First-principles data

cubic cadmium telluride, In–Cl defect pair (In_Cd–Cl_Te), charge 0, atom: Cl with 3 Cd at 2.75 to 2.76 Å and 1 In at 3.31 Å, part of the defect
functional: HSE06 ΔSCF on r2SCAN geometries
remark: such values missed their lab check, which had only other elements
core-level Cl 2p binding-energy shift (relative to Cl on Te's site at charge +1): -0.56 eV